- PdAg3Au3In5 [P3m1]: AM05 density of states within about 0.4 eV of the Fermi level 0.389 states/eV per atom
- Pb5Se4Te [I4/m]: PET-OMat-S (machine-learned potential) bulk modulus 43 GPa